{"compound": "rhombohedral LaAlO3", "space_group": "R-3c", "system": "N on O's site next to interstitial H, charge 0, C1 symmetry, atom: the defect's H, with 1 N and 2 La as neighbours", "method": "r²SCAN", "on-site IFC along the stiffest principal axis (rest of the lattice fixed) [eV/Å²]": 44.5, "middle eigenvalue of the on-site force-constant matrix with all other atoms held fixed [eV/Å²]": 3.80, "on-site force constant along the softest direction (all other atoms fixed) [eV/Å²]": 1.56, "decrease in harmonic zero-point energy on replacing hydrogen with deuterium [meV]": 90}
{"compound": "gaseous P(tBu)Cl2", "system": "name: (tert-butyl)dichlorophosphine", "method": "G0W0@ωB97X-D3(BJ)//ωB97X-D3(BJ)", "remark": "not checked against measurements", "electron binding energy of occupied level 14, numbered downward from the highest with degenerate levels taken together [eV]": 20.1, "electron binding energy of occupied level 15, numbered downward from the highest with degenerate levels taken together [eV]": 22.7, "electron binding energy of occupied level 16, numbered downward from the highest with degenerate levels taken together [eV]": 25.0, "electron binding energy of occupied level 17, numbered downward from the highest with degenerate levels taken together [eV]": 25.6, "electron binding energy of occupied level 18, numbered downward from the highest with degenerate levels taken together [eV]": 26.7}